Calculated properties

We ran LAK on Zr4Pd4In2BiSb [I-4, No. 82] (remark: doubtful: it includes the strain energy of another functional's geometry) and found that its Zr2Pd2InSb–Zr2Pd2InBi mixing energy (I-42d endmembers as reference) is 0.504 meV atom⁻¹.